DFT results

Formula & Case & Functional & Remark & ΔE$_{B}$(O 1s, initial state) with respect to the pristine-film O average [eV] & O 1s BE shift (initial state only, same atom, defective minus pristine) [eV] \\
\hline
low-density amorphous InGaZnO$_{4}$ (4.75 g/cm³) & O atom (bonded to 1 In and 2 Zn; 2.91 Å from the defect) at interstitial H (charge -1; as H on metal; nearest metals Ga at 1.7 Å, Zn at 1.7 Å, Zn at 3.4 Å, In at 3.6 Å and Zn at 3.6 Å) & DFT (r2SCAN) & not checked against measurements; a learned potential made the glass; usually not the lowest form at this charge; without the cell's charged background, about 0.2 eV higher per unit of positive charge; with the core hole its sign may differ & -0.81 & -0.51 \\